rhombohedral TaGe2Sb(11-20) (R3m), film thickness 3.7 Å by r²SCAN (remark: doubtful: it includes the strain energy of another functional's geometry) => γ_surf 0.73 J/m2
1T-PtSe2 (P-3m1), neutral Pt vacancy, under -1.5% of biaxial strain in the (0001) plane, 27-atom cell, Pt-rich by MACE-MPA-0 (machine-learned potential) (remark: doubtful: it includes the strain energy of another functional's geometry) => defect formation energy 1.61 eV
monoclinic ZrO2(001) (P21/c), film thickness 8.0 Å by DFT-LDA => ionization potential 7.47 eV
MoSiC2 (P-4m2) by GGA-PBEsol => compression modulus 217 GPa
orthorhombic AuCuSn8(100) (C222), film thickness 6.7 Å by MACE-MPA-0 (machine-learned potential) => γ_surf 0.39 J/m2
rhombohedral In2NAs (R3m) by PET-OMAD-S (machine-learned potential) => enthalpy of formation 0.12 eV atom⁻¹
K2PtCl4 (P4/mmm), Pd substituting for Pt, 1 in 4 by r²SCAN+D3(BJ)-ATM => calculated max. energy gap near EF 1.682 eV, calculated energy separation between the highest filled and lowest empty states 1.682 eV
trigonal ZrSnSe4 (P-3m1), neutral Se vacancy (site 2 of 4), supercell size: 36 atoms by PBE+D3(BJ) (remark: doubtful: the moment doesn't fit the electron count, so bands are partly filled on this k-mesh) => net spin magnetisation per cell 0.996 μ_B, maximum local spin moment 0.191 μ_B
hexagonal close-packed Ru by r²SCAN => density of electronic states g(E) within roughly 0.2 eV on either side of the Fermi level 0.779 states/eV per atom, mean magnitude of the group velocity on the Fermi surface 6.713 10⁵ m/s
CaCo2As2 (I4/mmm), neutral Co vacancy, 25-atom cell by GGA-PBE => average outward movement of the atoms coordinating the defect site -0.136 Å, greatest distance moved by any host atom 0.138 Å
rhombohedral PtCuAl4(11-20) (R-3m), film thickness 8.2 Å by GGA-PBEsol => γ_surf 1.49 J/m2
trigonal WMoS4 (P-3m1), Cl-for-S substitution (site 1 of 4), 12.5% Cl substitution by TPSS => calculated energy separation between the highest filled and lowest empty states 0.000 eV